Calculated properties

crystal & space group & system & functional & remark & result \\
\hline
trigonal Mg$_{3}$Sc$_{9}$O$_{2}$ & P$\bar{3}$m1 & nickel-for-magnesium substitution (site 1 of 2), site fraction 1/6 & HSE06 hybrid DFT & - & electronic DOS in a window of about ±0.4 eV centered on the Fermi energy 0.614 states/eV per atom \\
monoclinic KV$_{5}$S$_{8}$ & C2/m & neutral sulfur monovacancy (site 1 of 4), 28 atoms/cell & HSE06 hybrid DFT & doubtful: the average over energy may be far from the value at the Fermi level itself, and can even change the other way & electronic DOS in a window of about ±0.4 eV centered on the Fermi energy 0.024 states/eV per atom; spin polarisation in the vicinity of the Fermi level 95.79 % \\
tetragonal Ba$_{2}$Ti$_{2}$O$_{5}$ & P4/mmm & neutral helium interstitial, 36 atoms/cell & optB88-vdW & - & electronic DOS in a window of about ±0.4 eV centered on the Fermi energy 0.386 states/eV per atom \\
cubic Co$_{2}$AlGe & Fm$\bar{3}$m & neutral aluminum antisite on the cobalt site, 32 atoms/cell & BEEF-vdW & - & electronic DOS in a window of about ±0.4 eV centered on the Fermi energy 0.447 states/eV per atom; spin polarisation in the vicinity of the Fermi level 3.05 %; largest on-site spin moment 0.704 μ_B \\
hexagonal SrPt$_{4}$B & P6/mmm & neutral platinum monovacancy (6-fold site), 36 atoms/cell & HSE06 hybrid DFT & - & electronic DOS in a window of about ±0.4 eV centered on the Fermi energy 0.364 states/eV per atom \\
monoclinic Ta$_{2}$NbW$_{3}$C$_{6}$ & Cm & neutral tungsten monovacancy (site 2 of 3), 24 atoms/cell & GAM & - & electronic DOS in a window of about ±0.4 eV centered on the Fermi energy 0.423 states/eV per atom \\
orthorhombic Pt$_{13}$Ni$_{3}$ & Amm2 & - & r2SCAN meta-GGA & - & electronic DOS in a window of about ±0.4 eV centered on the Fermi energy 1.122 states/eV per atom; spin polarisation in the vicinity of the Fermi level -29.88 %; largest on-site spin moment 1.150 μ_B \\
PtZn3 & I4/mmm & - & r2SCAN meta-GGA & - & electronic DOS in a window of about ±0.4 eV centered on the Fermi energy 0.215 states/eV per atom \\
Y2CuSe & R-3m & La substituting for Y, 1 in 14 & r2SCAN meta-GGA & - & electronic DOS in a window of about ±0.4 eV centered on the Fermi energy 0.709 states/eV per atom \\
hexagonal Sr$_{6}$PtBi$_{2}$ & P$\bar{6}$2m & neutral platinum antisite on the bismuth site, 27 atoms/cell & vdW-DF-cx & - & electronic DOS in a window of about ±0.4 eV centered on the Fermi energy 0.612 states/eV per atom \\
Re3CdGe2 & P6/mmm & - & r2SCAN meta-GGA & - & electronic DOS in a window of about ±0.4 eV centered on the Fermi energy 0.583 states/eV per atom; G$_{Hill}$ 86.48 GPa; VRH Young's modulus 226.3 GPa; c$_{11}$ 361.5 GPa; c$_{12}$ 156.1 GPa; c$_{13}$ 105.6 GPa \\
hexagonal HfRh$_{6}$Si$_{4}$ & P$\bar{6}$m2 & - & r2SCAN+SOC & - & electronic DOS in a window of about ±0.4 eV centered on the Fermi energy 0.385 states/eV per atom \\